RPBE//rev-vdW-DF2 predicts that the reaction Ni(acac)2(g) + SiH(CH3)3(g) → Ni(s) + SiH3OC(CH3)(CHC(CH3)(O))(g) + 7/2 C2H4(g) + CO2(g) (acac: acetylacetonate) (remark: this method missed its lab check, putting depositions too far uphill) has a ΔEel for the reaction of 2.88 eV, a Gibbs reaction energy at 200 °C, all gases at 1 bar each of -0.03 eV, a Gibbs reaction energy at 300 °C, all gases at 1 bar each of -0.56 eV and a Gibbs reaction energy at 400 °C, all gases at 1 bar each of -1.09 eV.

rev-vdW-DF2 gives the reaction 1/4 [Al(N(CH3)2)3]2(g) + Cu(P(CH3)3)Cp(g) → Cu(s) + 1/2 Al(N(CH3)2)2Cp(g) + 1/2 CpH(g) + P(CH3)3(g) + 1/2 CH3NCH2(g) (remark: this method missed its lab check, putting depositions too far uphill) a ΔEel for the reaction of 0.80 eV, a Gibbs reaction energy at 200 °C, all gases at 1 bar each of -0.24 eV, a Gibbs reaction energy at 300 °C, all gases at 1 bar each of -0.43 eV and a Gibbs reaction energy at 400 °C, all gases at 1 bar each of -0.61 eV.

rev-vdW-DF2 gives the reaction Ru(PhEt)(chd)(g) + 5/2 CH3OH(g) → Ru(s) + 7 C2H4(g) + 5/2 CO(g) (PhEt: ethylbenzene, chd: 1,3-cyclohexadiene) (remark: this method missed its lab check, putting depositions too far uphill) a ΔEel for the reaction of 5.58 eV, a Gibbs reaction energy at 200 °C, all gases at 1 bar each of 0.14 eV, a Gibbs reaction energy at 300 °C, all gases at 1 bar each of -0.86 eV and a Gibbs reaction energy at 400 °C, all gases at 1 bar each of -1.85 eV.